orthorhombic titanium disilicide in Cmcm, interstitial C diffusion, highest saddle point for diffusion in the (010) plane, C coordinated by 3 Si and 1 Ti
functional: DFT (r2SCAN)
minimum C-Si distance: 1.83 Å
minimum C-Ti distance: 1.97 Å
separation of the carbon atom from the closest ideal C-neighboring silicon lattice site: 1.70 Å
jump length λ of the carbon atom: 1.85 Å